DFT results

Crystal & Space group & System & Theory & Result \\
\hline
ZnMg₃O₄ & #221 & neutral vacant Zn site, 32 atoms per supercell, pure elements as reference & MACE-MPA-0 (machine-learned potential) & formation energy 3.0 eV \\
CuPt-ordered Ga₂AsSb(11-20) surface & - & 10.6 Å thick layer & r²SCAN & ionisation energy 4.9 eV \\
MgCu2SnSe4 & C2/m & (100) surface, 19.0 Å film & PBE+D3(BJ) & work function φ 5.3 eV \\
Ge₂SnN₄ & #122 & - & HSE06@PBE & calculated band gap 2.0 eV \\